Q: What does DFT (r2SCAN) give for LBO (lithium triborate)?
A: The formation energy from the elements is -2.59 eV/atom.
When it is measured, the formation enthalpy is -1113.7 kcal/mol for Li2B6O10 (polycrystal, 298 K, solution calorimetry).

Task: estimate the optB86b-vdW result for tetragonal magnesium germanium phosphide [I-42d].
Answer: formation energy from the elements -0.33 eV/atom

Q: What does DFT (r2SCAN) give for Er3Cu3Sb4 [I-43d]?
A: The formation energy from the elements is -0.81 eV/atom.

Task: estimate the r2SCAN+rVV10 result for monoclinic Sn8Po(CN)(SCN)7F8 [Cm].
Answer: formation energy from the elements -0.61 eV/atom